| compound | space group | method | m*<sub>DOS</sub>,h [mₑ] | effective density of states in the valence band at 300 K [cm⁻³] | VB1–VB2 splitting [eV] |
|---|---|---|---|---|---|
| ZrRb<sub>2</sub>Br<sub>8</sub> | C2/m | r2SCAN+rVV10 | 3.3 | 1.5e+20 | 0.34 |